First-principles data

Task: estimate the r2SCAN+rVV10 result for ZrTeS (C2/m).
Answer: absorption cross section per unit volume of a small sphere in water from 400 to 700 nm 17 μm²/μm³ and absorption cross section per unit volume of a small sphere in water from 700 to 1350 nm 2.4 μm²/μm³